DFT results

## hafnium germanide (HfGe) (space group Fm-3m), Si atom occupying a Ge lattice site (Si_Ge), 1 of 16 replaced
N12 results
substitution energy E_sub: -0.20 eV

## B1 lead(II) telluride, vanadium atom occupying a Pb lattice site, 1 of 16 replaced
DFT-PBEsol results
substitution energy E_sub: 1.50 eV

## B11 TiAu (space group P4/nmm), Mo substituting for Ti, 1 in 16
DFT-PBEsol results
substitution energy E_sub: 1.29 eV

## wurtzstannite copper cadmium germanium sulfide, As atom occupying a S lattice site (As_S) (site 2 of 3), 1 of 16 replaced
optPBE-vdW results
remark: doubtful: it includes the strain energy of another functional's geometry
substitution energy E_sub: 1.56 eV